When a (001)-oriented film of CeTeCl (t ≈ 8 Å, outermost Te atoms replaced with O) is calculated with r²SCAN, the D(E) averaged from about 0.2 eV below to about 0.2 eV above E_F is 1.969 states/eV per atom, the spin polarization around the Fermi energy is 100 % and the highest spin moment of any atom is 1.131 Bohr magnetons. We ran r2SCAN+rVV10 on Pt substituting for Mo in MoO3-II [P21/m] (25% Pt) and found that its cell parameter a is 3.791 Å, its lattice parameter b is 3.772 Å, its unit cell dimension c is 7.027 Å, its ⟨d⟩ from the doped site to its 4 NNs is 1.917 Å and its relative variation of the volume per atom is -1.723 %. When Cs₄CuAgNb₂S₈ [F222] is calculated with HSE06, the average volume per atom is 32.9 Å^3/atom. We ran PBEsol on MgIn₂S₂Te₂ [C2] and found that its modulus of rigidity (Hill average) is 13.95 GPa, its E_VRH is 35.91 GPa, its largest normal-mode wavenumber at the simulation cell's Brillouin-zone center is 315.7 1/cm, its Poisson's ratio (Voigt–Reuss–Hill average) is 0.288, its v_L (polycrystal) is 3.199 km s⁻¹ and its speed of sound (shear waves, polycrystal) is 1.747 km s⁻¹. We ran GFN1-xTB (tight binding) on the point defect N_S (site 2 of 4) in a sheet of TaMo₃S₄Se₄ (1-in-12 replacement) and found that its D(E) averaged from about 0.4 eV below to about 0.4 eV above E_F is 0.479 states/eV per atom. We ran PBEsol on the neutral point defect V_Co in Cs₂Pd₂CoS₄ [Fmmm] (36-atom simulation cell, with respect to the elemental phases) and found that its E_form is 1.84 eV. We ran HSE06 on Sc₂GeSb₂Te₇ [P3̄m1] and found that its computed largest gap near E_F is 0.559 eV and its computed E_LUMO − E_HOMO is 0.559 eV. We ran r2SCAN+SOC on Cs₂SnCl₆ [P3̄m1] and found that its enthalpy of formation is -1.78 eV atom⁻¹.